Computed values

wurtzite CdS (space group P63mc), Ni on Cd's site / r²SCAN+rVV10 with HSE06 band edges (remark: a charge may not be stable; this method missed its lab check) / lower end of the stable charge-state range -1 e